First-principles data

Task: estimate the r²SCAN with semicore states result for an O atom (bonded to 2 In, 1 Ga and 1 Zn at 1.85 to 2.37 Å) in amorphous InGaZnO4 of low density (4.75 g/cm³) (defect-free, quenched sample 5) (remark: such values missed their lab check; a learned potential made the glass).
Answer: C_Q(¹⁷O) -2.19 MHz

Task: estimate the LAK on r²SCAN geometries result for an O atom (bonded to 2 In and 2 Zn; 3.21 Å from the defect) at an O vacancy holding two H (charge 0; as two H on metals; the missing O was bonded to 2 In and 2 Zn; nearest metals Zn at 1.8 Å, In at 2.2 Å, In at 2.4 Å, Zn at 3.0 Å and Ga at 3.4 Å) in In-Ga-Zn oxide (amorphous, 1:1:2 metal atomic ratio) (remark: such values missed their lab check; a learned potential made the glass).
Answer: C_Q(¹⁷O) -2.26 MHz

Task: estimate the r2SCAN meta-GGA result for an O atom (bonded to 1 In, 1 Ga and 1 Zn; 3.84 Å from the defect) at interstitial H (charge -1; as a hydroxyl; nearest metals Ga at 2.5 Å, Ga at 2.6 Å, Ga at 2.9 Å, Ga at 3.0 Å and Zn at 3.2 Å) in In-Ga-Zn oxide (amorphous, 1:2:1 metal atomic ratio) (remark: such values missed their lab check; a learned potential made the glass; metals trap two of the electrons, and in HSE06 such forms are almost never as stable as charge +1).
Answer: C_Q(¹⁷O) 4.68 MHz and electric field gradient asymmetry parameter 0.35

Task: estimate the LAK on r²SCAN geometries result for an O atom (bonded to 1 In, 1 Ga and 2 Zn at 1.84 to 2.21 Å) in In-Ga-Zn oxide (amorphous, 5:1:6 metal atomic ratio) (quenched structure 2, no defects) (remark: such values missed their lab check; a learned potential made the glass).
Answer: C_Q(¹⁷O) -2.71 MHz